Computed values

formula & symmetry & system & theory & remark & result \\
\hline
Zn$_{4}$Hg$_{2}$S$_{5}$Se & P3m1 & neutral S-on-Hg antisite (site 1 of 2), 36-site supercell, all Δμ = 0 relative to the elemental phases & r2SCAN+D3(BJ)-ATM & - & ΔE$_{f}$ 1.9 eV \\
RhPt8Al2 & C2/m & (001) surface, 17.7 Å film & HSEsol & - & average DOS within approximately ±0.2 eV of the Fermi level 0.560 states/eV per atom \\
Sr$_{4}$Ba$_{3}$O$_{7}$ & Immm & S replacing O (site 4 of 4), 1 of 14 replaced & HSE06 & - & a-axis lattice constant 3.794 Å; lattice constant b 5.413 Å; c lattice constant 26.87 Å; average distance from the dopant site to its 6 nearest neighbors 2.906 Å; ΔV$_{atom}$/V$_{atom}$ 4.361 % \\
Pb5S2SeTe2 & C2/m & neutral Te vacancy, 30-atom cell, from the pure elements & PET-OMAD-S (machine-learned potential) & - & ΔE$_{f}$ 1.9 eV \\
Al$_{2}$CaPo$_{4}$ & I422 & - & PET-MAD-S 1.6 (machine-learned potential) & - & volume per atom 35 Å3/atom \\
Ga8Te3Se4S & P1 & P substituting for Se (site 3 of 4), 1 in 8 & LDA & doubtful: it includes the strain energy of another functional's geometry & ΔE$_{sub}$ 1.2 eV \\
Ga$_{2}$AgSe$_{4}$ & P$\bar{4}$2m & In replacing Ag, 1 of 4 replaced & vdW-DF3-opt2 & - & average DOS within approximately ±0.4 eV of the Fermi level 0.367 states/eV per atom \\
GaAu$_{5}$Sc$_{6}$ & C2/m & neutral Au vacancy (12-fold site), supercell of 36 atoms & r2SCAN & - & average DOS within approximately ±0.4 eV of the Fermi level 0.691 states/eV per atom \\
WGaInO$_{6}$ & P$\bar{4}$2$_{1}$m & neutral W vacancy, supercell of 36 atoms & r2SCAN & - & average displacement of first-nearest-neighbor atoms away from the defect site 0.105 Å; largest displacement of a host atom 0.494 Å \\
SnPdSe$_{4}$ & C2/m & - & LDA & - & calculated occupied-unoccupied gap 0.000 eV \\
BaAl2S4 & I422 & (100) surface, 3.8 Å film & BEEF-vdW & - & ionization potential (IP) 6.1 eV \\
NiSn & P6/mmm & (10-10) surface, 10.6 Å film & HISS & - & calculated bandgap 0.0 eV \\
NiMnBa$_{2}$As$_{2}$N & P1 & - & PBEsol+DMFT & - & largest paramagnetic-state d-shell local moment at long times 2.774 Bohr magnetons; maximum short-time (τ = 0) d-shell moment 3.167 Bohr magnetons \\
WPt3Cu2 & P4/mmm & (101) surface, 8.0 Å film & PET-OMat-S (machine-learned potential) & - & E$_{surf}$ 2.0 J/m^2 \\
Ru4Ir4Co & - & (100) film, about 8 Å thick (on the ordered crystal's own axes), with Pt for the outermost Ir & r2SCAN & - & E$_{vac}$ − E$_{F}$ 4.7 eV \\
IrAg2CuAl4 & P3m1 & neutral Ir-on-Al antisite (next to 3 Ir), 32-atom cell, from the pure elements & r2SCAN & - & ΔE$_{f}$ 1.3 eV \\
TaSn2S4Se2 & Cm & - & MS-PBEl & - & calculated bandgap 0.0 eV \\
Ga$_{9}$NAs$_{8}$ & P31m & neutral Ga vacancy (site 2 of 4), 36-site supercell, all Δμ = 0 relative to the elemental phases & LDA & doubtful: it includes the strain energy of another functional's geometry & ΔE$_{f}$ 2.8 eV \\
SrY4Se5 & R-3m & neutral Y vacancy (site 1 of 2), 30-atom cell, from the pure elements & HSE06 & doubtful: it includes the strain energy of another functional's geometry & ΔE$_{f}$ 0.6 eV \\
AuPd$_{8}$Fe$_{2}$ & C2/m & - & PBEsol & - & bulk modulus 194 GPa \\
Zr$_{2}$HfN & Cmc2$_{1}$ & neutral N vacancy, 32-site supercell, all Δμ = 0 relative to the elemental phases & HSE06 & doubtful: it includes the strain energy of another functional's geometry & ΔE$_{f}$ 4.0 eV \\
SnPb$_{2}$MgSe$_{4}$ & C2/m & - & r2SCAN & - & formation enthalpy -0.8 eV/atom \\
Sr2MgRh4As3 & C222 & Sn substituting for As (4-fold site), 1 in 9 & HSE06 & - & ΔE$_{sub}$ -0.1 eV \\
La2W2O9 & P-1 & Ba substituting for La (site 2 of 2), 1 in 4 & r2SCAN+D3(BJ) & - & calculated widest gap in the density of states around E$_{F}$ 2.779 eV; calculated occupied-unoccupied gap 0.726 eV \\